First-principles data

We ran r2SCAN ΔSCF on r2SCAN+rVV10 geometries on an O atom (in C2H8AlHfO3; bonded to Al and Hf; accepting an H bond from O) of the adsorbed product of the step Hf-O-H* + AlMe3 → Hf-O-AlMe2* + CH4 (earlier: HfCl4 binds at O-H and loses Cl as HCl, then H2O replaces the grafted group's Cl with OH, releasing HCl (three times)) on hydroxylated α-cristobalite SiO2(101) (single silanols, 4.9 OH/nm²) (adsorbed at a surface density of 0.61 × 10¹⁴ per cm²) (remark: its lab check passed, but had no case like this; the product may have lower forms) and found that its O 1s XPS peak position on a binding-energy scale zeroed at the adsorbate-free surface's vacuum level and calibrated with one measured line is 536.02 eV, its ΔEB(O 1s) relative to the substrate line is -1.95 eV, its O 1s initial-state shift vs. the substrate line is -1.15 eV and its final-state component of the O 1s CLS (referenced to the substrate line) is -0.80 eV.
We ran r2SCAN ΔSCF on r2SCAN+rVV10 geometries on a surface O atom (bonded to 3 Al; 2.1 Å below the surface's top heavy atom; one of 7 alike) of amorphous Al2O3 with 7.2 F atoms/nm² (remark: its lab check passed, but had no case like this; one small patch, and a learned potential made the glass; the surface is metastable, as it has a lower form) and found that its O 1s BE (vs. E_vac, one-point calibration to experiment) is 537.58 eV, its ΔEB(O 1s) relative to the substrate line is -0.14 eV, its O 1s initial-state shift vs. the substrate line is -0.46 eV and its final-state component of the O 1s CLS (referenced to the substrate line) is 0.32 eV.
When an O atom (bonded to C, and to 2 Mo of the surface) of intact adsorbed tricarbonyl(1,3-cyclohexadiene)ruthenium on Mo(110), with half a layer of O in threefold hollows (2×1) (coverage 0.89 per nm²) is calculated with r2SCAN ΔSCF on r2SCAN+rVV10 geometries (remark: its lab check passed, but had no case like this; at best metastable, as a reacted form is lower), the O 1s core-level binding energy (CLBE, Fermi-level reference, aligned to one measured peak) is 531.41 eV.
We ran PBEsol ΔSCF on r2SCAN+rVV10 geometries on a surface O atom (bonded to N of the adsorbate; 2.7 Å above the adsorbate-free surface's top heavy atom) beside reacted NF3 (split into NO (with O from the slab, with no bond to the surface) and 3 × F (on Zr)) on clean monoclinic ZrO2(-111) slab (adsorbed at a surface density of 0.75 × 10¹⁴ per cm²) (remark: its lab check passed, but had no case like this; other products may be lower; less sure, as electrons probably drifted into a level that the hole pulls down; functionals disagree widely) and found that its O 1s XPS peak position on a binding-energy scale zeroed at the adsorbate-free surface's vacuum level and calibrated with one measured line is 541.55 eV and its ΔEB(O 1s) relative to the substrate line is 6.21 eV.
We ran r2SCAN ΔSCF on r2SCAN+rVV10 geometries on an O atom (bonded to Si and 2 Ni of the surface) of reacted O3 (split into O (on Si) and 2 × O (on Ni and Si)) on bare (010) surface of NiSi (space group Pnma, b < a and b < c) (adsorbed at a surface density of 0.89 × 10¹⁴ per cm²) (remark: its lab check passed, but had no case like this; the thin slab distorts; the surface is metastable, as it has a lower form; other products may be lower) and found that its O 1s core-level binding energy (CLBE, Fermi-level reference, aligned to one measured peak) is 530.29 eV.
When an O atom (in C4CrO4; bonded to C; O-C 1.15 Å; one of 3 alike) of reacted Cr(CO)6 (split into C4CrO4 (on Ir) and 2 × CO (on Ir)) on bare Ir(111) surface (adsorbed at a surface density of 0.98 × 10¹⁴ per cm²) is calculated with RPBE ΔSCF on r2SCAN+rVV10 geometries (remark: its lab check passed, but had no case like this; other products may be lower), the O 1s core-level binding energy (CLBE, Fermi-level reference, aligned to one measured peak) is 531.67 eV.
When an O atom (in ClMoO2; bonded to Mo) of reacted MoO2Cl2 (split into ClMoO2 (on Al and N) and Cl (on Al)) on pristine AlN (10-10) facet (adsorbed at a surface density of 1.08 × 10¹⁴ per cm²) is calculated with PBEsol ΔSCF on r2SCAN+rVV10 geometries (remark: its lab check passed, but had no case like this; other products may be lower), the O 1s XPS peak position on a binding-energy scale zeroed at the adsorbate-free surface's vacuum level and calibrated with one measured line is 535.38 eV.
When an O atom (in HO2; bonded to H and O, and to Hf of the surface) of reacted H2O2 (split into HO2 (on Hf) and H (on O)) on clean monoclinic HfO2(-111) slab (adsorbed at a surface density of 0.76 × 10¹⁴ per cm²) is calculated with HSE06 ΔSCF on r2SCAN+rVV10 geometries (remark: its lab check passed, but had no case like this; other products may be lower; less sure, as electrons probably drifted into a level that the hole pulls down), the O 1s XPS peak position on a binding-energy scale zeroed at the adsorbate-free surface's vacuum level and calibrated with one measured line is 538.86 eV and the ΔEB(O 1s) relative to the substrate line is 3.37 eV.
We ran PBEsol ΔSCF on r2SCAN+rVV10 geometries on an O atom (bonded to 3 Ge of the surface) of reacted O2 (split into 2 × O (on Ge)) on bare Ge(100), with buckled dimers (p(2×2)) (coverage 0.78 per nm²) (remark: other products may be lower) and found that its O 1s XPS peak position on a binding-energy scale zeroed at the adsorbate-free surface's vacuum level and calibrated with one measured line is 535.59 eV.
When a surface O atom (bonded to H and In, and to Hf of the adsorbate; 0.8 Å above the adsorbate-free surface's top heavy atom) beside the adsorbed product of the step O-H* + Hf(NMe2)4 → O-Hf(NMe2)3* + HNMe2 on hydroxylated (111) surface of bixbyite-type In2O3 with a bridging OH coverage of 3.4 nm⁻² (adsorbed at a surface density of 0.56 × 10¹⁴ per cm²) is calculated with r2SCAN ΔSCF on r2SCAN+rVV10 geometries (remark: its lab check passed, but had no case like this; the product may have lower forms), the O 1s XPS peak position on a binding-energy scale zeroed at the adsorbate-free surface's vacuum level and calibrated with one measured line is 535.70 eV, the ΔEB(O 1s) relative to the substrate line is 1.83 eV, the O 1s initial-state shift vs. the substrate line is 0.51 eV and the final-state component of the O 1s CLS (referenced to the substrate line) is 1.32 eV.
We ran HSE06 ΔSCF on r2SCAN+rVV10 geometries on a surface O atom (bonded to Sn, and to Mo of the adsorbate; 0.1 Å above the adsorbate-free surface's top heavy atom) beside the adsorbed product of the step O-H* + MoO2Cl2 → O-MoO2Cl* + HCl on hydroxylated rutile SnO2(110), with 4.7 terminal OH and 4.7 bridging OH per nm² (adsorbed at a surface density of 0.78 × 10¹⁴ per cm²) (remark: its lab check passed, but had no case like this; the product may have lower forms) and found that its O 1s XPS peak position on a binding-energy scale zeroed at the adsorbate-free surface's vacuum level and calibrated with one measured line is 536.07 eV and its ΔEB(O 1s) relative to the substrate line is 0.04 eV.
We ran r2SCAN ΔSCF on r2SCAN+rVV10 geometries on an O atom (bonded to 2 H, and to Al of the surface) of intact adsorbed H2O on pristine NiAl (110) facet (adsorbed at a surface density of 1.08 × 10¹⁴ per cm²) (remark: its lab check passed, but had no case like this) and found that its O 1s core-level binding energy (CLBE, Fermi-level reference, aligned to one measured peak) is 534.22 eV.
When an O atom (bonded to 2 Al at 1.74 to 1.79 Å and 1 Ta at 2.09 Å; 1.9 Å into the amorphous Al2O3 from the electrode's outer plane) in a stack of TaN(001)/a-Al2O3/TaN(001) stack with 4.8 extra O atoms per nm² is calculated with r2SCAN ΔSCF (remark: atoms' shifts narrowly missed their lab check; one small model of the interface; the stack has a lower, rebuilt form; the oxide's binding energies are probably too high), the O 1s core-electron binding energy (CEBE) from the Fermi level, with one-line calibration to experiment is 531.62 eV.
When a surface O atom (bonded to 3 Zn, and to Al of the adsorbate; 1.6 Å below the adsorbate-free surface's top heavy atom) beside intact adsorbed AlEt3 on pristine surface of amorphous InGaZnO4 (adsorbed at a surface density of 0.86 × 10¹⁴ per cm²) is calculated with PBEsol ΔSCF on r2SCAN+rVV10 geometries (remark: its lab check passed, but had no case like this; one small patch, and a learned potential made the glass; at best metastable, as a reacted form is lower), the O 1s XPS peak position on a binding-energy scale zeroed at the adsorbate-free surface's vacuum level and calibrated with one measured line is 536.70 eV and the ΔEB(O 1s) relative to the substrate line is 0.61 eV.
We ran HSE06 ΔSCF on HSE06+D3(BJ) geometries on the mean line of the regular O atoms inside the amorphous HfO2 in a stack of a-HfO2/ML-MoS2 (remark: one small model of the interface) and found that its core-level O 1s binding energy (from the valence band maximum of monolayer MoS2, calibrated to one measured line) is 528.33 eV.
When an O atom (bonded to C) of gaseous carbonyl sulfide (COS) (isolated molecule) is calculated with RPBE ΔSCF on r2SCAN+rVV10 geometries, the O 1s BE (vs. E_vac, one-point calibration to experiment) is 540.27 eV and the O 1s XPS peak shift in binding energy, referenced to O with 2 bonded H neighbours in H2O vapour is 0.37 eV.
When an O atom (bonded to H and C, and to Ti of the surface) of intact adsorbed MeOH on pristine TiN (100) facet (adsorbed at a surface density of 0.86 × 10¹⁴ per cm²) is calculated with PBEsol ΔSCF on r2SCAN+rVV10 geometries (remark: its lab check passed, but had no case like this), the O 1s core-level binding energy (CLBE, Fermi-level reference, aligned to one measured peak) is 534.32 eV.
When an O atom (bonded to C, and to Ru of the surface; one of 2 alike) of intact adsorbed CoCp(CO)2 on (2×2)-O/Ru(0001) (0.25 ML, hcp hollow) (adsorbed at a surface density of 0.99 × 10¹⁴ per cm²) is calculated with r2SCAN ΔSCF on r2SCAN+rVV10 geometries (remark: its lab check passed, but had no case like this), the O 1s core-level binding energy (CLBE, Fermi-level reference, aligned to one measured peak) is 530.98 eV.
When an O atom (bonded to C and Hf; accepting an H bond from N; one of 3 alike) of intact adsorbed Hf(OMe)4 on amorphous Si3N4 with 4.3 NH2 and 4.3 NH per nm² (coverage 0.86 per nm²) is calculated with HSE06 ΔSCF on r2SCAN+rVV10 geometries (remark: its lab check passed, but had no case like this; one small patch, and a learned potential made the glass; the surface is metastable, as it has a lower form), the O 1s XPS peak position on a binding-energy scale zeroed at the adsorbate-free surface's vacuum level and calibrated with one measured line is 535.44 eV.
When an O atom (in C4O4W; bonded to C; one of 2 alike) of reacted W(CO)6 (split into C4O4W (on Al and Ru) and 2 × CO (on Ru)) on pristine RuAl (110) facet (adsorbed at a surface density of 1.00 × 10¹⁴ per cm²) is calculated with r2SCAN ΔSCF on r2SCAN+rVV10 geometries (remark: its lab check passed, but had no case like this; other products may be lower; a charge-transfer final state, so the main line may lie higher), the O 1s core-level binding energy (CLBE, Fermi-level reference, aligned to one measured peak) is 532.01 eV.
When the mean line of the regular O atoms 3 to 5.5 Å from the metal in the amorphous HfO2 in a stack of amorphous HfO2 between TiN(001) electrodes is calculated with r2SCAN ΔSCF (remark: one small model of the interface; the stack has a lower, rebuilt form; the oxide's binding energies are probably too high), the O 1s core-electron binding energy (CEBE) from the Fermi level, with one-line calibration to experiment is 531.38 eV.
We ran PBEsol ΔSCF on r2SCAN geometries on an O atom (bonded to 2 Zr at 1.99 to 2.01 Å and 1 Ti at 2.05 Å; 2.0 Å into the monoclinic ZrO2(010) from the electrode's outer plane) in a stack of TiN(001)/monoclinic ZrO2(010)/TiN(001) capacitor (remark: atoms' shifts narrowly missed their lab check; one small model of the interface; the stack has a lower, rebuilt form; the stack's own moments are left out; the oxide's binding energies are probably too high) and found that its O 1s core-electron binding energy (CEBE) from the Fermi level, with one-line calibration to experiment is 530.99 eV.
We ran r2SCAN ΔSCF on an O atom (bonded to 2 Ti at 2.02 to 2.19 Å and 2 Zr at 2.14 to 2.23 Å; 1.6 Å into the orthorhombic Hf0.5Zr0.5O2 from the electrode's outer plane that the polarization points away from) in a stack of orthorhombic Hf0.5Zr0.5O2 thin film between (111)-oriented TiN electrodes, with 5.6 additional oxygen atoms per square nanometer (remark: atoms' shifts narrowly missed their lab check; one small model of the interface; the oxide has a head-to-head domain wall; the oxide's binding energies are probably too high) and found that its O 1s core-electron binding energy (CEBE) from the Fermi level, with one-line calibration to experiment is 530.63 eV.
When a surface O atom (bonded to Si, and to Mo of the adsorbate; 0.1 Å below the adsorbate-free surface's top heavy atom) beside the adsorbed product of the step O-H* + MoO2Cl2 → O-MoO2Cl* + HCl on Si(111), with one OH on each top Si atom (coverage 0.87 per nm²) is calculated with HSE06 ΔSCF on r2SCAN+rVV10 geometries (remark: its lab check passed, but had no case like this; an idealized termination; the product may have lower forms; less sure, as electrons probably drifted into a level that the hole pulls down), the O 1s XPS peak position on a binding-energy scale zeroed at the adsorbate-free surface's vacuum level and calibrated with one measured line is 536.52 eV.